1. gaseous WBr4: PW6B95-D3(BJ)//ωB97X-D3(BJ) (remark: the singlet is spin-contaminated, so the true gap may be twice this; strong spin-orbit coupling is left out) singlet–triplet gap (E$_S$ − E$_T$) 29.7 kJ/mol